Simulation summary

Crystal, Space group, System, Functional, Remark, Result
Al(CH3)3* on Al–Sc-terminated Al3Sc(111) with 3.0 preadsorbed Cp groups per nm², -, simulation cell of 2.03 nm² in the surface plane, RPBE//rev-vdW-DF2, the same calculation in rev-vdW-DF2 missed its lab check on clean surfaces; the surface itself rearranges; may include a further rebuilding of the surface; the clean surface's cell may differ in width; it binds differently on the clean surface, "E_ads − E_ads(clean surface), positive if weaker 0.39 eV"
monoclinic hafnia, P21/c, "complex formed by a substitutional Sc impurity at the Hf site and a substitutional S impurity at the O site, +1 charge state, on the oxygen site with 3 hafnium neighbors between 2.04 and 2.14 Å", r2SCAN meta-GGA, "such values missed their lab check, which had only other elements", "initial-state shift in Hf 4f core-electron binding energy (ΔCEBE) from its perfect-crystal value, for a single atom 2.9 Å from the defect center 0.37 eV; initial-state shift in Hf 4f core-electron binding energy (ΔCEBE) from its perfect-crystal value, for a single atom 3.0 Å from the defect center 0.26 eV; initial-state shift in Hf 4f core-electron binding energy (ΔCEBE) from its perfect-crystal value, for a single atom 3.2 Å from the defect center 0.35 eV; initial-state shift in Hf 4f core-electron binding energy (ΔCEBE) from its perfect-crystal value, for a single atom 5.4 Å from the defect center 0.38 eV"